Computed values

## ZnAl (space group I41md)
r²SCAN, from the optical spectrum results
Drude plasma frequency: 8.59 eV

## BaMg2Cd4 (space group Pnma)
r²SCAN, from the optical spectrum results
Drude plasma frequency: 2.86 eV

## Ba2La2HfTi3O10N2 (space group P1), (102) surface
r²SCAN results
surface energy: 1.27 J m-2

## MgBe4Se4S (space group R3m)
HSE results
computed bandgap energy: 3.53 eV